Computed values

We ran PBEsol ΔSCF on r²SCAN geometries on the complex formed by Ca at the Y position and an O vacancy in cubic yttrium(III) oxide (charge +1, on the Y site with 6 O at 2.28 Å, atom: O with 3 Y at 2.24 to 2.29 Å and 1 Ca at 2.33 Å, 2.3 Å from the defect) (remark: such values missed their lab check) and found that its O 1s core-level shift relative to the perfect crystal is 0.19 eV. We ran r²SCAN+rVV10 on the reaction GeH4(g) + NH2* → NH(GeH3)* + H2(g) (exchange with a surface group; the molecule's Ge atom gives one of its own H atoms to the leaving group, and takes the surface's) at a surface Al atom on otherwise uncovered (10-10) surface of AlN (neighbouring N site occupied by H, cell area 1.23 nm²) (remark: not checked against measurements; the reference surface relaxed to a lower form; the surface rearranged as it relaxed) and found that its adsorption energy of the reactant before it reacts (negative values mean binding) is -0.54 eV, its reaction energy after desorption of the gaseous product, relative to the separated reactants is 0.27 eV, its E(adsorbed products) − E(separated reactants), before desorption is -0.02 eV and its energy of desorption of the gaseous product is 0.30 eV. We ran r²SCAN on a Ga atom (bonded to 4 O; 3.78 Å from the defect) at an O vacancy (charge +2; the missing O was bonded to 1 In and 2 Ga; nearest metals Ga at 2.3 Å, Ga at 2.4 Å, In at 2.6 Å, Zn at 2.8 Å and Ga at 3.1 Å) in amorphous 2:3:1 indium-gallium-zinc oxide (remark: such values missed their lab check; a learned potential made the glass; includes a lasting rearrangement of the glass; the sign means little, as η is near 1) and found that its ⁷¹Ga NMR quadrupolar coupling parameter C_Q is 18.1 MHz and its asymmetry η_Q of the quadrupole coupling tensor is 0.91. We ran PBEsol on a 5-atom Ni cluster on α-cristobalite SiO2(101) with 2.4 OSiMe3 and 2.4 OH per nm² (lowest form found, unreacted with the surface) (remark: the same calculation in r2SCAN+rVV10 missed its lab check; may include a change of the surface itself; an atom lies within the surface; rests on an intact structure that is metastable against reacting with the surface) and found that its energy per metal atom referenced to the bulk phase of the metal is 2.27 eV, its average binding energy per atom of the supported cluster, free-atom reference (positive = bound) is 3.19 eV and its ΔE of fission into supported clusters of size 3 and 2 is 2.73 eV. When Si-Si bond cleavage in Si(SiH3)(OH)2-SiH3 (a cluster model of silicon) by OH⁻ in aqueous solution (4 added explicit waters, c(etchant) = 1 mol/L, along the associative path) is calculated with ωB97M-V/C-PCM//B3LYP-D4 (remark: this method missed its lab check; the change with temperature is unreliable), the common logarithm of the transition-state theory (TST) rate per bond per second in 1 molar etchant at 80 °C is 5.2. When the reaction 1/2 [RuCl2(CO)3]2(g) + 5/3 Al(C2H5)3(g) → RuAl(s) + 2/3 AlCl3(g) + 5 C2H4(g) + 3 CO(g) + 5/2 H2(g) is calculated with rev-vdW-DF2 (remark: this method missed its lab check, putting depositions too far uphill), the reaction energy (electronic) is 4.33 eV, the Gibbs reaction energy at 200 °C, all gases at 1 bar each is -2.36 eV, the Gibbs reaction energy at 300 °C, all gases at 1 bar each is -3.56 eV and the Gibbs reaction energy at 400 °C, all gases at 1 bar each is -4.74 eV. We ran r²SCAN on an O atom (bonded to 2 Ga and 1 Zn at 1.84 to 1.99 Å) (the lower in coupling of 2 such) in gallium zinc oxide (amorphous, 1 Ga per 1 Zn) (defect-free, melt-quenched sample 6) (remark: such values missed their lab check; a learned potential made the glass) and found that its ¹⁷O quadrupole coupling constant (C_Q) is 5.08 MHz and its asymmetry η_Q of the quadrupole coupling tensor is 0.73. We ran PBEsol on Zr at the coincidence-site interface formed by joining Mo(110) to Ru(0001) (one solute per 1.05 nm² of interface, lattice-matched at 15:16 surface cells with a 24.7° twist, mismatch strain of 3% and 0.9% taken up by Ru) (remark: the same calculation in r2SCAN missed its lab check; an idealized interface, with no sites tried inside the Ru) and found that its Rice-Wang change in work of separation per solute atom, solute on the Ru fracture surface (negative if embrittling) is -0.35 eV. We ran r²SCAN on an In atom (bonded to 6 O; 3.17 Å from the defect) at an O vacancy (charge +2; the missing O was bonded to 3 In and 1 Ga; nearest metals In at 2.3 Å, Ga at 2.4 Å, In at 2.5 Å, In at 3.2 Å and Ga at 3.5 Å) in indium gallium oxide (amorphous, 2 In per 1 Ga) (remark: not checked against measurements; a learned potential made the glass; without the cell's charged background, about 0.2 eV higher per unit of positive charge; with the core hole its sign may differ) and found that its initial-state indium 1s core-electron binding energy minus its mean value in the film without defects is 0.13 eV and its In 1s binding energy shift without final-state effects, relative to the same atom in the absence of the defect is 0.21 eV. When interstitial H near the SiO2/Si(111) interface (on the a-SiO2 side, 5.2 Å from interface 1, bonds to H: 1 at charge +1, 1 at charge -1) is calculated with HSE06 (remark: one site in one model; its rebonding leaves an atom further out short of a bond; the defect moves or rebonds away from this site), the net spin magnetic moment in charge state -1 is 0.00 μ_B, the d(H–H), shortest bond of the H atom, q = -1 is 0.743 Å and the IAO-based partial atomic charge on H at total charge -1 is 0.00 e. When a free-standing 1.09 nm thick (111) film of Al2Sc (Fd-3m) (9 atomic layers, both faces Al-terminated and cut 1.64 Å above the next Sc layer, 300 K, current along [1-21]) is calculated with RPBE on rescaled r²SCAN geometries (remark: not checked against measurements), the ballistic electrical conductance per unit width with a rigid -0.2 eV shift of the Fermi level is 8.19 G₀/nm, the ballistic electrical conductance per unit width with a rigid -0.1 eV shift of the Fermi level is 7.46 G₀/nm, the ballistic electrical conductance per unit width with a rigid +0.1 eV shift of the Fermi level is 6.31 G₀/nm and the ballistic electrical conductance per unit width with a rigid +0.2 eV shift of the Fermi level is 4.85 G₀/nm. When the 14 O atoms (those within 4 Å of the defect) at an O vacancy (charge +2; the missing O was bonded to 2 Ga and 1 Zn; nearest metals Zn at 2.2 Å, Ga at 2.9 Å, Ga at 3.4 Å, Ga at 3.4 Å and Zn at 3.4 Å) in gallium zinc oxide (amorphous, 2 Ga per 1 Zn) is calculated with r²SCAN (remark: not checked against measurements; a learned potential made the glass; includes a lasting rearrangement of the glass; without the cell's charged background, about 0.2 eV higher per unit of positive charge), the site-averaged initial-state O 1s CLBE shift relative to the same sites without the defect is -0.19 eV.